{"formula": "Si3N4", "sg": "P63/m", "case": "β-Si3N4-type structure, in compression along [10-10], other stresses relaxed", "xc": "RPBE", "remark": "not checked against measurements", "ideal compressive strength (first peak of the true stress) [GPa]": 28.5, "engineering compressive strain at the peak stress [%]": 12}
{"formula": "NiSi", "sg": "Pnma", "case": "MnP-type structure, axes b < a < c, in compression along [010], other stresses relaxed", "xc": "DFT-r2SCAN", "remark": "not checked against measurements; not well converged with the k-mesh, so an early peak may not be real", "ideal compressive strength (first peak of the true stress) [GPa]": 3.12, "engineering compressive strain at the peak stress [%]": 4, "ratio of the ideal strength to the Young's modulus": 0.033}